First-principles data

[DFT (PBEsol)] TeSe (P212121), (010)-oriented surface, 9.9 Å thick layer: N(E) within ~0.2 eV of E_F = 0.296 states/eV per atom
[HSEsol] Au3Al2 (Pnma), (100)-oriented surface, 17.9 Å thick layer: N(E) within ~0.2 eV of E_F = 0.268 states/eV per atom